* InBS3 (R-3): r2SCAN+rVV10 D_calc 3.71 g/cm3, energy above the lowest-energy combination of other phases 79 meV atom⁻¹, cohesive energy per atom 4.18 eV per atom
* TlVSiO₅ (P3₁21): r2SCAN+rVV10 D_calc 4.64 g/cm3, energy above the lowest-energy combination of other phases 64 meV atom⁻¹, cohesive energy per atom 5.70 eV per atom
* Tl₂Ba₂₁F₄₈ (Cmmm): r²SCAN D_calc 5.04 g/cm3, energy above the lowest-energy combination of other phases 39 meV atom⁻¹, cohesive energy per atom 5.17 eV per atom
* CuMgBeAlS₄ (Pc): r²SCAN D_calc 2.86 g/cm3, energy above the lowest-energy combination of other phases 27 meV atom⁻¹, cohesive energy per atom 4.28 eV per atom
* La₂FeAlO₆ (R32): r²SCAN D_calc 6.58 g/cm3, energy above the lowest-energy combination of other phases 20 meV atom⁻¹, cohesive energy per atom 6.50 eV per atom
* Ta2WC2 (Pnma): r²SCAN D_calc 15.39 g/cm3, energy above the lowest-energy combination of other phases 57 meV atom⁻¹, cohesive energy per atom 8.31 eV per atom, total density of states (TDOS) at E_F 0.39 per eV per atom
* MnCo (P4mm): r²SCAN D_calc 7.73 g/cm3, energy above the lowest-energy combination of other phases 55 meV atom⁻¹, cohesive energy per atom 4.11 eV per atom, total density of states (TDOS) at E_F 0.49 per eV per atom
* BaIr₂O₆ (P2₁/m): r²SCAN D_calc 7.88 g/cm3, cohesive energy per atom 5.06 eV per atom, total density of states (TDOS) at E_F 0.304 per eV per atom
* Hg₂Cd₃O₄(OH)Cl (C2/m): r2SCAN+rVV10 D_calc 7.76 g/cm3, energy above the lowest-energy combination of other phases 33 meV atom⁻¹, cohesive energy per atom 2.95 eV per atom
* Mn₇Si₂B₆ (Cmmm): r²SCAN D_calc 6.29 g/cm3, energy above the lowest-energy combination of other phases 31 meV atom⁻¹, cohesive energy per atom 5.00 eV per atom, total density of states (TDOS) at E_F 0.24 per eV per atom
* AgTe (P4̄2₁m): r2SCAN+D4 D_calc 7.47 g/cm3, energy above the lowest-energy combination of other phases 83 meV atom⁻¹, total density of states (TDOS) at E_F 0.23 per eV per atom [measured: AgTe (empressite, Pnma): density 7.51 g/cm³ (298 K, specific gravity)]
* HfNiPd₂ (P6₃/mmc): r²SCAN D_calc 12.63 g/cm3, energy above the lowest-energy combination of other phases 47 meV atom⁻¹, cohesive energy per atom 5.51 eV per atom, total density of states (TDOS) at E_F 0.27 per eV per atom